| formula | symmetry | system | theory | remark | vacuum work function [eV] |
|---|---|---|---|---|---|
| (110)-oriented intermetallic WCrFeAl surface | F-43m, cubic | film thickness 8.3 Å | r²SCAN | doubtful | 4.88 |
| (100)-oriented ZrSbSe surface | Immm, orthorhombic | film thickness 3.8 Å | r²SCAN | - | 3.92 |
| Sc2STe2 | Cm | sheet, 2 layers | rev-vdW-DF2 | - | 5.15 |
| (10-10)-oriented intermetallic Hf2TiAl3 surface | P6_3/mmc, hexagonal | film thickness 13.9 Å | HSE | - | 3.99 |
| Ag3O4 | - | (010) film, about 9 Å thick | GGA-PBEsol | - | 6.14 |
| (010)-oriented InTeS surface | Cmcm, orthorhombic | film thickness 13.8 Å | mBEEF | - | 6.35 |
| Ti2TaGe6 | C222 | (001) surface, 20.2 Å film | r²SCAN+SOC | - | 4.14 |
| Ba4LaO5 | I4 | (100) surface, 8.5 Å film | GGA-PBEsol | - | 2.37 |